Ca2Zn4GaSi3 in P-4m2 was studied in DFT-r2SCAN, where its plasma frequency equals 4.41 eV, its RMS Fermi velocity equals 8.35 ×10⁵ m/s, its ρλ equals 24.3 ×10⁻¹⁶ Ω m², its minimum plasma energy ħω_p equals 1.62 eV, its maximum plasma frequency equals 5.28 eV and its product of resistivity and electron mean free path along the most favourable axis equals 17.5 ×10⁻¹⁶ Ω m².